crystal; space group; method; result
orthorhombic Rb2Pt2In intermetallic; Immm, No. 71; r²SCAN+rVV10; bulk modulus K 49 GPa
MnFe3SiTe2Cl2; P3m1; DFT (r2SCAN); E_form -0.6 eV atom⁻¹